Calculated properties

## RhY₃Si₃ (space group C2/m, #12)
r²SCAN results
nearest-neighbour Rh–Si distance: 2.43 Å
d_NN(Si–Si): 2.52 Å
nearest-neighbour Y–Si distance: 2.91 Å

## Rb₃Ge₂Br₇ (space group P2₁/c, #14)
r2SCAN+rVV10 results
nearest-neighbour Ge–Br distance: 2.52 Å
nearest-neighbour Rb–Br distance: 3.35 Å

## Cs3AuS (space group Pnma)
r2SCAN+rVV10 results
nearest-neighbour Cs–S distance: 3.25 Å
nearest-neighbour Cs–Au distance: 3.60 Å

## Al₈Mn₄Ca (space group I4/mmm, #139)
r²SCAN results
nearest-neighbour Mn–Al distance: 2.59 Å
nearest-neighbour Ca–Al distance: 3.06 Å

## La2Mg4CoPd (space group Amm2)
r²SCAN results
nearest-neighbour Mg–Co distance: 2.80 Å
nearest-neighbour Mg–Pd distance: 2.80 Å
nearest-neighbour La–Co distance: 2.95 Å
nearest-neighbour La–Pd distance: 2.95 Å

## HgHfF6 (space group R-3)
r²SCAN results
nearest-neighbour Hf–F distance: 2.00 Å
nearest-neighbour Hg–F distance: 2.30 Å

## Fe8Co2Rh (space group C2/m)
r²SCAN results
nearest-neighbour Fe–Co distance: 2.43 Å
d_NN(Fe–Fe): 2.46 Å
nearest-neighbour Fe–Rh distance: 2.53 Å

## Au₂Se (space group P4/nmm, #129)
r2SCAN+rVV10 results
nearest-neighbour Au–Se distance: 2.52 Å

## Sn₆TeSe₂S₃ (space group C2/m, #12)
r2SCAN+rVV10 results
nearest-neighbour Sn–S distance: 2.67 Å
nearest-neighbour Sn–Se distance: 2.77 Å
nearest-neighbour Sn–Te distance: 3.13 Å

## Ba6Mg23 (space group Fm-3m)
r²SCAN results
d_NN(Mg–Mg): 3.11 Å
nearest-neighbour Ba–Mg distance: 3.66 Å

## PaPd6Cu (space group P4/mmm)
r²SCAN results
d_NN(Pd–Pd): 2.76 Å
nearest-neighbour Pd–Cu distance: 2.79 Å
nearest-neighbour Pa–Pd distance: 2.82 Å

## PuHgFrSe₃ (space group Cmcm, #63)
r2SCAN+rVV10 results
nearest-neighbour Hg–Se distance: 2.60 Å
nearest-neighbour Pu–Se distance: 2.95 Å
nearest-neighbour Fr–Se distance: 3.66 Å

## NaAgC₂N₂ (space group C2/c, #15)
r²SCAN results
nearest-neighbour C–N distance: 1.16 Å
nearest-neighbour Ag–C distance: 2.04 Å
nearest-neighbour Na–N distance: 2.48 Å

## Pu₂TlNaCl₈ (space group P2/m, #10)
r2SCAN+U results
nearest-neighbour Pu–Cl distance: 2.67 Å
nearest-neighbour Na–Cl distance: 2.78 Å
nearest-neighbour Tl–Cl distance: 3.09 Å

## IrCo₃U₂P₄ (space group P4̄m2, #115)
r²SCAN results
nearest-neighbour Co–P distance: 2.23 Å
nearest-neighbour Ir–P distance: 2.39 Å
nearest-neighbour U–P distance: 2.95 Å

## In₃Co₂Zr₃ (space group P6̄2m, #189)
r²SCAN results
nearest-neighbour Zr–Co distance: 2.73 Å
nearest-neighbour Co–In distance: 2.87 Å

## CoLa₂CaSr (space group P4/mmm, #123)
r²SCAN results
nearest-neighbour La–Co distance: 2.72 Å
nearest-neighbour Ca–Co distance: 3.01 Å
nearest-neighbour Sr–Ca distance: 3.84 Å

## ZnMg₂Ba₃ (space group P4/mmm, #123)
r²SCAN results
nearest-neighbour Ba–Zn distance: 3.57 Å
nearest-neighbour Ba–Mg distance: 3.76 Å

## C₄H₇CuNO₅ (space group P2₁/c, #14)
r2SCAN+rVV10 results
nearest-neighbour H–O distance: 0.98 Å
nearest-neighbour N–H distance: 1.02 Å
nearest-neighbour H–C distance: 1.09 Å
nearest-neighbour C–O distance: 1.24 Å
nearest-neighbour Cu–O distance: 1.94 Å

## SnIn₂MnO₆ (space group R3̄, #148)
r2SCAN+U results
nearest-neighbour Sn–O distance: 2.09 Å
nearest-neighbour In–O distance: 2.11 Å
nearest-neighbour Mn–O distance: 2.21 Å

## Ni₆Sr₃As₄P₂ (space group Immm, #71)
r²SCAN results
nearest-neighbour Ni–P distance: 2.18 Å
nearest-neighbour Ni–As distance: 2.33 Å
nearest-neighbour Sr–Ni distance: 3.20 Å
nearest-neighbour Sr–As distance: 3.21 Å

## YSe₂S (space group Cmcm, #63)
r2SCAN+rVV10 results
d_NN(Se–Se): 2.71 Å
nearest-neighbour Y–S distance: 2.80 Å

## PdLa₂O₄ (space group Cmce, #64)
r²SCAN results
nearest-neighbour Pd–O distance: 2.06 Å
nearest-neighbour La–O distance: 2.36 Å

## Fe₇MnCaSr₇O₂₄ (space group R3m, #160)
r2SCAN+U results
nearest-neighbour Fe–O distance: 1.89 Å
nearest-neighbour Mn–O distance: 1.91 Å
nearest-neighbour Ca–O distance: 2.65 Å
nearest-neighbour Sr–O distance: 2.70 Å